Within HSE06, a native Zn interstitial (Zn_i) in orthorhombic ZnMg2O3 (Cmc2_1) (remark: further charges may be stable) is found to have a transition level above valence band (+2/+1) of 3.63 eV and a transition level below conduction band (+2/+1) of 0.67 eV. A chemically disordered alloy of Nb0.5W0.5S2 (R3m) was studied in r2SCAN+rVV10, where its volume equals 19 Å³/atom. Within r2SCAN, the (010) surface of Ba2Si5N8 (Pmn21) (ending in Si over 2 N) is found to have a surface energy of 2.0 J/m2. Within r2SCAN, a small electron polaron in orthorhombic SnPtSe (Pca2_1) (remark: no self-trapped carrier was found) is found to have a trapping energy of 0.00 eV.